Simulation summary

Crystal  Space group  System  Functional  Energy at which optical absorption first reaches 10 per micrometre [eV]  Reflectance at 589 nm [%]  Refractive index at 589 nm  Refractive index at 193 nm  193 nm extinction coefficient
Ag4C4N4Te3S  Pm  +1.5% biaxial strain in the (001) plane  evGW0@r²SCAN  3.787  13.03  2.130  1.971  1.547